Calculated properties

[GAM] Ir₃PtGe₄ (space group Pm, no. 6), Ru-for-Ir substitution (site 1 of 3), on 1 of 12 sublattice sites: density of states within about 0.4 eV of the Fermi level = 0.347 states/eV per atom
[DFT-HSE06] YPdBC (space group P4/nmm), (100) surface, 11.1 Å film (remark: doubtful): work function = 3.57 eV
[DFT (LDA)] VPtSe₃Te (space group Pm, no. 6), sheet, thickness of 2 layers (remark: doubtful): work function = 5.12 eV
[MS1] (110)-oriented ScHfAg₄ surface (space group P4/mmm, no. 123), thickness t = 9.9 Å: density of states within about 0.2 eV of the Fermi level = 0.651 states/eV per atom
[PET-OMAD-S (machine-learned potential)] Cd5SSe4 (space group I-4): energy of formation = -0.58 eV per atom
[DFT (LDA)] InAlPSb (space group P3m1, no. 156), neutral In vacancy, 36 atoms per supercell: density of states within about 0.4 eV of the Fermi level = 0.192 states/eV per atom
[DFT-HSE06] K₂PdNiH₆ (space group P3̄m1, no. 164): density of states within about 0.4 eV of the Fermi level = 0.050 states/eV per atom
[PET-OMat-S (machine-learned potential)] CoCu₆ (space group R3̄m, no. 166): elastic constant C44 = 45.39 GPa, Poisson's ratio (Hill average) = 0.338, longitudinal speed of sound in a polycrystal = 4.979 km/s, transverse speed of sound in a polycrystal = 2.461 km/s, elastic Debye temperature = 362.9 K
[DD-r2SCANH] β-Al2TiO5 (space group Cmcm), Li substituting for Al, 1 in 12: calculated gap between filled and empty levels = 0.747 eV, net spin moment of the cell = 2 μB, largest spin moment on one atom = 0.718 μB
[HSE12] (001)-oriented TlZnCl₃ surface (space group C2/m, no. 12), thickness t = 19.4 Å (remark: doubtful: the cell may not be fully relaxed): calculated smallest direct gap = 5.596 eV
[rigid-ion Morse (force field)] Li₄BaSrO₄ (space group C2/m, no. 12): volume = 12.4 Å³ per atom
[DFT-PBEsol] Ni₄Au₂Sn₇, (001) film, approximately 8 Å thick, indexed in the ordered unit cell, with In on the outermost Sn sites: work function = 4.55 eV
[DFT-HSE06] (110)-oriented LiCaCoH₆ surface (space group F4̄3m, no. 216), thickness t = 7.1 Å: calculated band gap = 4.40 eV
[DFT-PBEsol] Ca8Rh (space group Fm-3m): lowest optical phonon at the zone centre (negative if imaginary) = 63.02 cm⁻¹
[DFT-PBEsol] K₃BAs₂ (space group C2/c, no. 15), P-for-As substitution, on 1 of 8 sublattice sites: substitution energy = -0.18 eV
[DFT-HSE06] In₂Ga₂N₃As (space group P3m1, no. 156): calculated band gap = 0.00 eV
[r2SCAN+SOC] Au12Cu3Zn (space group P4/mmm), neutral Cu-on-Au antisite (site 5 of 5), 32-atom cell, from the pure elements (remark: doubtful: it includes the strain energy of another functional's geometry): defect formation energy = 0.05 eV
[DFT-PBEsol] HfTaSi, (001) film, approximately 7 Å thick, indexed in the ordered unit cell, with Nb on the outermost Hf sites: calculated band gap = 0.00 eV
[DFT-PBEsol] Sc₄Ir₂Si, (0001) film, approximately 15 Å thick, indexed in the ordered unit cell, with Ti on the outermost Sc sites: net moment = 0.08 μB per atom
[DFT-r2SCAN] ordered Rb₀.₈K₀.₂F (space group I4/mmm, no. 139): energy of formation = -2.88 eV per atom
[DFT (LDA)] (100)-oriented HfCu₂Si₂ surface (space group I4/mmm, no. 139), thickness t = 5.5 Å (remark: doubtful: it includes the strain energy of another functional's geometry): surface energy = 2.24 J/m²
[DFT-HSE06] (0001)-oriented Sc₄IrNi₂ surface (space group R3̄m, no. 166), thickness t = 21.5 Å: work function = 2.75 eV
[DFT-HSE06] Mg₄Ag₆InHg (space group P2/m, no. 10): energy of formation = -0.19 eV per atom
[DFT-PBEsol] Mg2FeH6 (space group Fm-3m), neutral Fe vacancy, 36-atom cell (remark: doubtful: the moment doesn't fit the electron count, so bands are partly filled on this k-mesh): net spin moment of the cell = 0.876 μB, largest spin moment on one atom = 0.078 μB
[DFT-HSE06] (112̄0)-oriented Ba₂Pt₆GeAs surface (space group R3̄m, no. 166), thickness t = 6.7 Å: calculated band gap = 0.00 eV
[DFT-PBEsol] (010)-oriented W₂MoVO₈ surface (space group Cmm2, no. 35), thickness t = 10.2 Å (remark: doubtful): surface energy = 1.49 J/m²
[HISS] Zn₃MoN₄ (space group Pmn2₁, no. 31), Si-for-N substitution (site 2 of 3), on 1 of 16 sublattice sites: calculated widest gap near the Fermi level = 0.981 eV, calculated gap between filled and empty levels = 0.981 eV, net spin moment of the cell = 1 μB, largest spin moment on one atom = 0.277 μB
[r2SCAN+rVV10] 2H-WTe₂ (space group P6₃/mmc, no. 194): volume = 25.8 Å³ per atom
[DFT-PBEsol] TiNi₉Zn₂ (space group P4/mmm, no. 123), neutral Ni vacancy (site 2 of 4), 48-atom simulation cell, with respect to the elemental phases: defect formation energy = 1.48 eV
[r2SCAN+D3(BJ)-ATM] InAl₂P₂Sb (space group Imm2, no. 44): mean electron mass = 0.19 electron masses
[DFT-PBEsol] Mg₄Ag₂Cu (space group R3̄m, no. 166), Al-for-Mg substitution (11-fold site), on 1 of 16 sublattice sites: density of states within about 0.4 eV of the Fermi level = 0.323 states/eV per atom
[DFT-r2SCAN] Au3CuIn (space group Pmmn), (100) surface, 8.3 Å film: surface energy = 0.89 J/m²